DFT results

According to r2SCAN+rVV10, the reaction Si-F + HBr → Si-Br + HF of one molecule with one Si-F bond in FSG dielectric (SiOF) with [F] = 7 at.% (Si36F8O68) (at one 1.58 Å bond picked for a low product, with the attacked Si bonded to 1 F and 3 O, and the leaving F to 1 Si, at the transition state) (remark: the glass is a bond-switching model) has an imaginary-mode wavenumber with the rest of the host held rigid of 437 cm-1, a r(Si_attacked–F_leaving) of 1.81 Å, an interatomic distance from the attacked Si center to the Br of the reacting molecule of 2.60 Å, a distance between the Br of the molecule and the transferred H of 1.60 Å and a r(leaving F···transferred H) of 1.25 Å.
According to r2SCAN+rVV10, the reaction Si-H + H2O → Si-OH + H2 of one molecule with one Si-H bond in hydrogenated amorphous silicon nitride (a-SiN:H, 20 at.% H, Si44N62H26 supercell) (at one 1.48 Å bond picked as typical, with the attacked Si bonded to H at 1.48, N at 1.73, N at 1.74 and N at 1.81 Å, and the leaving H to 1 Si, at the transition state) (remark: the glass is a bond-switching model) has an imaginary-mode wavenumber with the rest of the host held rigid of 377 cm-1, a r(Si_attacked–H_leaving) of 1.64 Å, an interatomic distance from the attacked Si center to the O of the reacting molecule of 1.93 Å, a distance between the O of the molecule and the transferred H of 1.05 Å and a leaving-H to transferred-H distance of 1.27 Å.
According to r2SCAN+rVV10, the reaction Si-C + H2O → Si-OH + H-C of one molecule with one Si-C bond in amorphous organosilica (SiCOH) with a quarter of its siloxane linkages replaced by Si-CH2-Si (represented by Si32C16O48H32) (at one 1.87 Å bond picked for a low product, with the attacked Si bonded to 2 O and 2 C, and the leaving C to 2 H and 2 Si at angles of 107°, 111° and 116° to the bond, at the transition state) (remark: the glass is a bond-switching model) has an imaginary-mode wavenumber with the rest of the host held rigid of 954 cm-1, a r(Si_attacked–C_leaving) of 2.25 Å, an interatomic distance from the attacked Si center to the O of the reacting molecule of 1.91 Å, a distance between the O of the molecule and the transferred H of 1.29 Å and a r(leaving C···transferred H) of 1.31 Å.
According to r2SCAN+rVV10, the reaction Si-N + NH3 → Si-NH2 + H-N of one molecule with one Si-N bond in SiN:H (Si-rich, amorphous, H content 13 at.%, model Si52N56H16) (at one 1.78 Å bond picked for a low transition state, with the attacked Si bonded to 3 N and 1 Si, and the leaving N to 3 Si at angles of 103° and 113° to the bond, at the transition state) (remark: the glass is a bond-switching model) has an imaginary-mode wavenumber with the rest of the host held rigid of 978 cm-1, a r(Si_attacked–N_leaving) of 2.39 Å, an interatomic distance from the attacked Si center to the N of the reacting molecule of 1.83 Å, a distance between the N of the molecule and the transferred H of 1.25 Å and a r(leaving N···transferred H) of 1.29 Å.
At the r2SCAN+rVV10 level, the reaction Si-CH3 + H2O → Si-OH + CH4 of one molecule with one Si-CH3 bond in a-SiC:H with 42 at.% H (modeled as Si40C44H60) (at one 1.88 Å bond picked as typical, with the attacked Si bonded to 4 C, and the leaving C to 3 H and 1 Si at angles of 106°, 108° and 120° to the bond, at the transition state) (remark: the glass is a bond-switching model) shows an imaginary-mode wavenumber with the rest of the host held rigid of 945 cm-1, a r(Si_attacked–C_leaving) of 2.34 Å, an interatomic distance from the attacked Si center to the O of the reacting molecule of 1.91 Å, a distance between the O of the molecule and the transferred H of 1.09 Å and a r(leaving C···transferred H) of 1.48 Å.
At the r2SCAN+rVV10 level, the reaction Si-O + H2 → Si-H + H-O of one molecule with one Si-O bond in amorphous SiO2 with one OH group per six Si atoms (Si36O75H6 model) (transition state for attack on a representative 1.61 Å Si–O bond, attacked Si coordinated by 4 O, leaving O by 2 Si at 134° to that bond) (remark: the glass is a bond-switching model) shows an imaginary-mode wavenumber with the rest of the host held rigid of 956 cm-1, a r(Si_attacked–O_leaving) of 1.79 Å, a Si···H separation of the attacked centre and the guest molecule's attacking atom of 1.65 Å, an internuclear distance r between the attacking and transferred H atoms of the molecule of 1.15 Å and a r(leaving O···transferred H) of 1.11 Å.
At the r2SCAN+rVV10 level, the reaction Al-O + H2O → Al-OH + H-O of one molecule with one Al-O bond in Al2SiO5 with an amorphous structure (at the top of the reaction barrier for one typical 1.8 Å bond, first shell of the attacked Al: 4 O, of the leaving O: 3 Al at 123° and 127° to the bond) (remark: a learned potential made the glass; other bonds change too; the attacked bond doesn't fully break) shows an imaginary-mode wavenumber with the rest of the host held rigid of 337 cm-1, a r(Al_attacked–O_leaving) of 1.98 Å, an interatomic distance from the attacked Al center to the O of the reacting molecule of 2.14 Å, a distance between the O of the molecule and the transferred H of 1.33 Å and a r(leaving O···transferred H) of 1.08 Å.
At the r2SCAN+rVV10 level, the reaction Si-N + H2 → Si-H + H-N of one molecule with one Si-N bond in SiOCN (amorphous, 11 at% H, model formula Si40O40N18C10H14) (at one 1.71 Å bond picked as typical, with the attacked Si bonded to 1 O and 3 N, and the leaving N to 3 Si at angles of 117° and 135° to the bond, at the transition state) (remark: the glass is a bond-switching model; the attacked bond doesn't fully break; a higher saddle may lie on the way) shows an imaginary-mode wavenumber with the rest of the host held rigid of 757 cm-1, a r(Si_attacked–N_leaving) of 1.84 Å, a Si···H separation of the attacked centre and the guest molecule's attacking atom of 1.71 Å, an internuclear distance r between the attacking and transferred H atoms of the molecule of 1.13 Å and a r(leaving N···transferred H) of 1.18 Å.
At the r2SCAN+rVV10 level, the reaction B-C + H2 → B-H + H-C of one molecule with one B-C bond in SiBCN (amorphous, 8 at% H, model formula Si28B24N54C8H10) (at one 1.55 Å bond picked as typical, with the attacked B bonded to 2 N and 1 C, and the leaving C to 2 B and 2 Si at angles of 99°, 111° and 118° to the bond, at the transition state) (remark: the glass is a bond-switching model; other bonds change too) shows an imaginary-mode wavenumber with the rest of the host held rigid of 906 cm-1, a r(B_attacked–C_leaving) of 1.85 Å, a B···H separation of the attacked centre and the guest molecule's attacking atom of 1.30 Å, an internuclear distance r between the attacking and transferred H atoms of the molecule of 1.16 Å and a r(leaving C···transferred H) of 1.33 Å.
At the r2SCAN+rVV10 level, the reaction Si-O + HF → Si-F + H-O of one molecule with one Si-O bond in amorphous Si44O66 cell representing SiOₓ at x = 1.5 (at one 1.66 Å bond picked for a low transition state, with the attacked Si bonded to 3 O and 1 Si, and the leaving O to 2 Si at an angle of 121° to the bond, at the transition state) (remark: the glass is a bond-switching model; the highest of 2 saddles) shows an imaginary-mode wavenumber with the rest of the host held rigid of 452 cm-1, a r(Si_attacked–O_leaving) of 1.79 Å, an interatomic distance from the attacked Si center to the F of the reacting molecule of 2.08 Å, a distance between the F of the molecule and the transferred H of 1.27 Å and a r(leaving O···transferred H) of 1.11 Å.
According to r2SCAN+rVV10, the reaction Hf-N + H2O → Hf-OH + H-N of one molecule with one Hf-N bond in amorphous Hf2Si2O5N2 (at one 2.17 Å bond picked as typical, with the attacked Hf bonded to 3 N and 5 O, and the leaving N to 1 Si and 3 Hf at angles of 90°, 109° and 125° to the bond, at the transition state) (remark: a learned potential made the glass; other bonds change too; the attacked bond doesn't fully break; a higher saddle may lie on the way) has an imaginary-mode wavenumber with the rest of the host held rigid of 546 cm-1, a r(Hf_attacked–N_leaving) of 2.33 Å, an interatomic distance from the attacked Hf center to the O of the reacting molecule of 2.35 Å, a distance between the O of the molecule and the transferred H of 1.19 Å and a r(leaving N···transferred H) of 1.29 Å.
At the r2SCAN+rVV10 level, the reaction B-O + H2O → B-OH + H-O of one molecule with one B-O bond in Si28B6P4O75 model of BPSG with three B and two P for every 14 Si (at the TS of one bond taken as typical, 1.38 Å long, attacked B 3-fold coordinated by O, leaving O attached to 1 B and 1 P at 142° from the bond) (remark: the glass is a bond-switching model) shows an imaginary-mode wavenumber with the rest of the host held rigid of 746 cm-1, a r(B_attacked–O_leaving) of 1.92 Å, an interatomic distance from the attacked B center to the O of the reacting molecule of 1.50 Å, a distance between the O of the molecule and the transferred H of 1.12 Å and a r(leaving O···transferred H) of 1.33 Å.
At the r2SCAN+rVV10 level, the reaction Si-O + HF → Si-F + H-O of one molecule with one Si-O bond in organosilicate glass (SiCOH) with one methyl group to three Si (modelled as Si30C10O55H30) (at one 1.63 Å bond picked for a low transition state, with the attacked Si bonded to 4 O, and the leaving O to 2 Si at an angle of 127° to the bond, at the transition state) (remark: the glass is a bond-switching model) shows an imaginary-mode wavenumber with the rest of the host held rigid of 551 cm-1, a r(Si_attacked–O_leaving) of 1.79 Å, an interatomic distance from the attacked Si center to the F of the reacting molecule of 1.92 Å, a distance between the F of the molecule and the transferred H of 1.22 Å and a r(leaving O···transferred H) of 1.15 Å.
At the r2SCAN+rVV10 level, the reaction Si-O + HBr → Si-Br + H-O of one molecule with one Si-O bond in amorphous Si2N2O (at one 1.6 Å bond picked as typical, with the attacked Si bonded to 3 O and 1 N, and the leaving O to 2 Si at an angle of 145° to the bond, at the transition state) (remark: a learned potential made the glass; other bonds change too; the attacked bond doesn't fully break) shows an imaginary-mode wavenumber with the rest of the host held rigid of 538 cm-1, a r(Si_attacked–O_leaving) of 1.74 Å, an interatomic distance from the attacked Si center to the Br of the reacting molecule of 3.29 Å, a distance between the Br of the molecule and the transferred H of 2.85 Å and a r(leaving O···transferred H) of 0.97 Å.
At the r2SCAN+rVV10 level, the reaction Hf-O + H2O → Hf-OH + H-O of one molecule with one Hf-O bond in HfAl2O5 with an amorphous structure (at one 2 Å bond picked as typical, with the attacked Hf bonded to 7 O, and the leaving O to 1 Al and 2 Hf at angles of 103° and 121° to the bond, at the transition state) (remark: a learned potential made the glass; other bonds change too; the attacked bond doesn't fully break) shows an imaginary-mode wavenumber with the rest of the host held rigid of 179 cm-1, a r(Hf_attacked–O_leaving) of 2.03 Å, an interatomic distance from the attacked Hf center to the O of the reacting molecule of 2.30 Å, a distance between the O of the molecule and the transferred H of 0.98 Å and a r(leaving O···transferred H) of 2.04 Å.
According to r2SCAN+rVV10, the reaction Si-H + HBr → Si-Br + H2 of one molecule with one Si-H bond in hydrogenated amorphous silicon carbonitride (a-SiCN:H, 39 at.% H, Si36N22C28H54 cell) (at one 1.49 Å bond picked for a low product, with the attacked Si bonded to 1 H and 3 N, and the leaving H to 1 Si, at the transition state) (remark: the glass is a bond-switching model; other bonds change too) has an imaginary-mode wavenumber with the rest of the host held rigid of 280 cm-1, a r(Si_attacked–H_leaving) of 2.32 Å, an interatomic distance from the attacked Si center to the Br of the reacting molecule of 3.92 Å, a distance between the Br of the molecule and the transferred H of 2.19 Å and a leaving-H to transferred-H distance of 0.77 Å.